Task: estimate the WC result for ZnGaAlSe3Te [P1].
Answer: mean electron mass 0.15 m_e

Task: estimate the LDA+U result for CsCoO2 [P4/nmm, #129] (remark: not the ground state; doubtful: it relaxed to a cell whose proportions differ from the given one's by over 8%).
Answer: mean electron mass 2.85 m_e

Task: estimate the r²SCAN result for Ba2AlNbO6 [P4/mmm, #123] (remark: doubtful).
Answer: mean electron mass 0.45 m_e

Task: estimate the r2SCAN+D3(BJ) result for ordered MgGe0.5Si0.5N2 [I-4, #82].
Answer: mean electron mass 0.62 m_e

Q: What does GGA-PBEsol give for Cs3Au2Cl2Br3 [I4/mmm, #139]?
A: The mean electron mass is 0.31 m_e.

Task: estimate the mBJ result for ZnAl2SnN4 [I-4].
Answer: mean electron mass 0.28 m_e

Task: estimate the r²SCAN result for Y4In2O9 [Cm, #8].
Answer: mean electron mass 0.39 m_e

Q: What does GGA-PBEsol give for NaAlSnTe3Se [P1, #1]?
A: The mean electron mass is 0.46 m_e.

Q: What does HSE give for MgCdZnTe2Se [C2, #5]?
A: The mean electron mass is 0.14 m_e.

Q: What does vdW-DF2 give for RbGeSbI6 [P312, #149] (remark: doubtful: it relaxed to a cell whose proportions differ from the given one's by over 8%)?
A: The mean electron mass is 0.53 m_e.

Task: estimate the r²SCAN result for NiGeF6 [R-3, #148].
Answer: mean electron mass 2.96 m_e

Task: estimate the mBEEF result for Ba2CdSeO6 [Fm-3m, #225].
Answer: mean electron mass 0.19 m_e

Q: What does GGA-PBEsol give for SrGeSb2O8 [C2/m]?
A: The mean electron mass is 0.36 m_e.

Task: estimate the BLYP result for ordered Mg0.25Zn0.5Hg0.25Te [Pm, #6].
Answer: mean electron mass 0.06 m_e

Q: What does TASK give for MgHgZnSe3 [Cm]?
A: The mean electron mass is 0.19 m_e.

Q: What does MS1 give for SrAl2O4 [P21/m, #11] (remark: doubtful)?
A: The mean electron mass is 1.20 m_e.

Task: estimate the EV93 result for GaB3As3Sb [P3m1, #156].
Answer: mean electron mass 0.31 m_e

Q: What does GGA-PBEsol give for Ba3Zn2O5 [Immm, #71] (remark: doubtful: the gap is so narrow that the bands may be inverted)?
A: The mean electron mass is 0.63 m_e.

Q: What does GGA-PBEsol give for BaSrLuAsO6 [F-43m, #216]?
A: The mean electron mass is 0.37 m_e.

Q: What does GGA-PBEsol give for MgTiTeO6 [P312, #149]?
A: The mean electron mass is 0.59 m_e.

Task: estimate the HSE result for CaMgSe2 [P4/mmm].
Answer: mean electron mass 0.28 m_e

Task: estimate the r2SCAN+D3(BJ) result for ordered LiCaP0.5As0.5 [P-6m2, #187].
Answer: mean electron mass 0.49 m_e

Q: What does r2SCAN+SOC give for Li3CuCl4 [R3m, #160]?
A: The mean electron mass is 0.47 m_e.

Task: estimate the r2SCAN+D3(BJ)-ATM result for ordered TiSi0.5Ge0.5O4 [I-4m2, #119].
Answer: mean electron mass 3.60 m_e